First-principles data

Formula, Symmetry, System, Method, Remark, Result
"otherwise clean Si(001)-2×1, with its top layer of Ge", -, "reaction GeH2* → GeH* + H* (decomposition of an adsorbed fragment; the group's H moves to a surface Ge atom that is bonded to its site) bridging neighbouring atoms of two dimers in one row (Ge and Ge), 2.36 nm² cell", r2SCAN+rVV10, the reference surface relaxed to a lower form, ZPE correction to E_a -0.10 eV; zero-point energy correction to the reaction energy -0.02 eV
Ce-doped tetragonal Hf0.5Zr0.5O2 (P42/nmc) with 6.25% of the cation sites substituted, -, "epitaxial constraint: polar phase (001), biaxial strain -3%, orientation of lowest energy for this phase, 1 SQS, Hf15Zr15Ce2O64", PBEsol, not checked against measurements, average ion-clamped dielectric constant ε_∞ 5.55
amorphous InGaZnO_x (In/Ga/Zn molar ratio 1/2/1), -, "Ga atom (neighbours O at 1.82, 1.87, 1.90 and 1.93 Å; nearest metal Zn at 3.20 Å; 2.46 Å from the defect) at interstitial H (charge 0; as H on metal; nearest metals Zn at 1.8 Å, Ga at 2.5 Å, Ga at 2.9 Å, Ga at 3.0 Å and Ga at 3.1 Å)", r2SCAN, a learned potential made the glass; this form is never the stable one in HSE06, spin-up minus spin-down s-electron count in the atomic PAW sphere -0.003 electrons; p-electron spin moment of the atom within its PAW sphere -0.004 electrons; n_d↑ − n_d↓ in the atom's PAW sphere 0.000 electrons
elementary step cyclo[CCH2CH2CCHCH2CH2CH]* → cyclo[CCCH2CH2CCHCH2CH2]* + H* on the Ir(211) surface, -, -, optB88-vdW//rev-vdW-DF2, the same calculation in rev-vdW-DF2 missed its lab check, energy barrier for the surface reaction from the adsorbed initial state 0.10 eV
indium gallium zinc oxide, #160, "Si_Zn, modeled as ordered, charge state q = +2", PBEsol, its small supercell probably lowers the symmetry, on-site spring constant k_min of silicon in the most compliant direction 31.6 eV/Å²; middle eigenvalue of the on-site force-constant matrix of Si 37.1 eV/Å²; largest eigenvalue of the on-site force-constant matrix of Si 37.2 eV/Å²
hydrogenated amorphous silicon carbonitride (SiCN:H) with 39% H (modelled as Si36N22C28H54), -, "reaction Si-C + H2 → Si-H + H-C of one molecule with one Si-C bond, at one 1.85 Å bond picked as typical, with the attacked Si bonded to 1 H, 1 N and 2 C, and the leaving C to 1 H and 3 Si at angles of 106°, 110° and 116° to the bond, before the molecule comes", r2SCAN+rVV10, the glass is a bond-switching model, Bader charge on the attacked Si atom 2.83 e; net Bader charge on the departing C -2.12 e
the gas-phase oxidative addition CuI + SiH2Cl2 → Cu(SiH2Cl)ClI, -, -, ωB97X-D3(BJ), "a species has a lower, rearranged form; a species is a high-lying triplet, not what would really form", S(products) − S(reactants) at 298 K and 1 bar -120.7 J/(mol K); zero-point vibrational energy contribution to the heat of reaction -2.8 kJ mol⁻¹
amorphous HfO2 with 6.7 OH per nm², -, "RuO4 adsorbed, 1.19 nm² cell, gas at 10 Pa", transition-state theory on r2SCAN+rVV10, not checked against measurements; a structure isn't fully relaxed; one patch of a glass that a learned potential made, "log10(equilibrium coverage) of the molecularly adsorbed species at 250 °C, as a fraction of sites and with reactions neglected -3.8"
"Si(111), with one Cl on each top Si atom", -, "recoil ejection of Cl from the surface, kick along the outward normal to the Cl atom, which has 1 Cl-Si bond to the surface and is outermost, 1.15 nm² cell at 0 K, one trajectory after a recoil of 4.977 eV", r2SCAN molecular dynamics, -, upward displacement of the Cl atom at 10.26 fs 0.51 Å; upward displacement of the Cl atom at 23.04 fs 1.04 Å; upward displacement of the Cl atom at 39.39 fs 1.57 Å; upward displacement of the Cl atom at 57.44 fs 2.00 Å; upward displacement of the Cl atom at 85.27 fs 2.52 Å
2H-MoTe2, P63/mmc, Zr on Mo's site, r2SCAN+rVV10 with HSE06 band edges, -, "ZPL (h⁺ capture at q = -2) 0.68 eV; lattice reorganization energy λ (h⁺ capture, initial q = -2) 0.06 eV; luminescence band width at 300 K for capture of a hole by the defect with charge -2 0.14 eV"
the reaction IrCl3* + Si* → IrCl2* + SiCl* on Si-terminated IrSi(011) (axes b < a < c), -, -, harmonic transition-state theory on RPBE//rev-vdW-DF2, "the surface itself rearranges; a lower path, on which other bonds change too, may exist; the path may not begin at the reactant's pose", log10 of the backward rate constant in site⁻¹ s⁻¹ at 300 °C and unit coverages 4.0
Re substituting for Mo at the Σ3 (111)[1-10] symmetric tilt grain boundary in bcc Mo, -, "one Re atom per 0.17 nm² of boundary, pulled along its normal at 0 K with the lateral lattice held, 30-site bicrystal 4.5 Å across at its narrowest with boundaries 14 Å apart", RPBE, not checked against measurements; usually a few % past an instability, maximum normal stress in a first-principles tensile test 33.2 GPa
amorphous SiO2 with 4.1 OH per nm², -, "C atom (in C6H6N; bonded to 2 C and N) of the adsorbed product of the step OH* + aniline → NHPh* + H2O, coverage 0.69 per nm²", r2SCAN ΔSCF on r2SCAN+rVV10 geometries, "its lab check passed, but had no case like this; one small patch, and a learned potential made the glass; the surface is metastable, as it has a lower form; the product may have lower forms", "C 1s core-level binding energy (CLBE, from the surface's pre-adsorption vacuum level, aligned to one measured peak) 291.34 eV"
zero-bias MIM junction of FE ZrO2(111) (Pca2_1) with Ru(0001) on both sides, -, "t = 6 cation layers, hcp Ru strained to film, monodomain, abrupt interfaces, P = 0 for cubic fluorite", PBEsol on r2SCAN+rVV10 geometries, not checked against measurements, electric field in the film perpendicular to the interfaces (positive in the polarisation direction) 1.3 MV/cm
wurtzite Al0.67Sc0.33N containing 16.7 at.% boron relative to total cations, -, "biaxially strained (+1%) (0001) film, single Al24Sc16B8N48 SQS, coherent polarization reversal through the layered hexagonal phase", r2SCAN, not checked against measurements, polarisation switching barrier 229.1 meV per formula unit; E_reversed − E_initial (dopants fixed in place) 61.3 meV per formula unit
wurtzite AlN with Zn on 16.7% of the cation sites and Si on 16.7% of the cation sites, -, "(0001) film at +2% biaxial strain, one quasi-random Al32Zn8Si8N48 cell", r2SCAN+rVV10, this method missed its lab check, thickness coupling coefficient kt² 7.5 %